Computed values

Ga2S3 in R-3c
functional: PBE+D3
hole mass (harmonic mean over directions): 0.562 m_e

AsB₃N₂ in I4̄m2
functional: GLLB-SC
hole mass (harmonic mean over directions): 0.398 m_e

C₂HfSi in P3m1, +2% axial strain in the [11̄00] direction
functional: LDA
remark: doubtful
hole mass (harmonic mean over directions): 1.615 m_e

Li3Sb in Fm-3m, -1.6% uniaxial strain along [110]
functional: PBEsol
hole mass (harmonic mean over directions): 0.279 m_e
shear modulus (Hill average): 28.58 GPa
Young's modulus (Hill average): 67.40 GPa
energy relative to the unstrained cell: 0.930 meV/atom
uniaxial stress, positive in tension: -1.058 GPa

silicon carbide (SiC) in P3m1, under 7.5 GPa
functional: GFN1-xTB (tight binding)
hole mass (harmonic mean over directions): 0.935 m_e
observed: SiC (alpha, wurtzite, P63mc) at ambient pressure: hole mass 1 m_e (300 K)

villiaumite (sodium fluoride), -3% axial strain in the [110] direction
functional: PBE+D3
hole mass (harmonic mean over directions): 2.349 m_e
energy relative to the unstrained cell: 2.479 meV/atom
uniaxial stress, positive in tension: -2.108 GPa

ordered Sc₀.₅Al₀.₅N in P4/mmm, uniaxial ε_[110] = +3.6%, ε⊥ = 0
functional: WC
hole mass (harmonic mean over directions): 0.297 m_e

GaBNP in P3m1, +1.5% biaxial strain in the (0001) plane
functional: PBEsol
hole mass (harmonic mean over directions): 0.386 m_e
shear modulus (Hill average): 114.8 GPa
Young's modulus (Hill average): 274.4 GPa
elastic constant C11: 320.3 GPa
elastic constant C12: 61.23 GPa

lithium zirconium nitride (Li₂ZrN₂) in P3̄m1, (0001)-plane biaxial strain: +0.8%
functional: r2SCAN
hole mass (harmonic mean over directions): 0.516 m_e
energy relative to the unstrained cell: 1.942 meV/atom
mean in-plane stress, positive in tension: 3.585 GPa

NiSiTi in F4̄3m
functional: WC
hole mass (harmonic mean over directions): 1.143 m_e

ScGaN2 in P3m1, -1% biaxial strain in the (0001) plane
functional: PBEsol
hole mass (harmonic mean over directions): 2.519 m_e
shear modulus (Hill average): 57.94 GPa
Young's modulus (Hill average): 155.7 GPa
elastic constant C11: 268.5 GPa
elastic constant C12: 126.4 GPa

YGaN2 in P-4m2, -0.75% biaxial strain in the (110) plane
functional: LAK
hole mass (harmonic mean over directions): 1.489 m_e
energy relative to the unstrained cell: 0.664 meV/atom
mean in-plane stress, positive in tension: -0.921 GPa

LiN₂P in I4̄2d, +1% axial strain in the [100] direction
functional: AM05
remark: doubtful
hole mass (harmonic mean over directions): 1.185 m_e

GeSi₄Sn in I4̄m2
functional: TASK
hole mass (harmonic mean over directions): 0.161 m_e

cubic gallium(III) phosphide
functional: PBEsol
hole mass (harmonic mean over directions): 0.206 m_e
shear modulus (Hill average): 53.03 GPa
Young's modulus (Hill average): 131.7 GPa
elastic constant C11: 134.5 GPa
elastic constant C12: 60.27 GPa
observed: hole mass 0.5 m_e (298 K), shear modulus 56.5 GPa, Young's modulus 139 GPa (polycrystal, 298 K), C11 140.5 GPa (cubic), C12 62.5 GPa (cubic, single crystal)

cristobalite-type boron arsenate, under 10 GPa
functional: PBEsol
remark: doubtful
hole mass (harmonic mean over directions): 2.600 m_e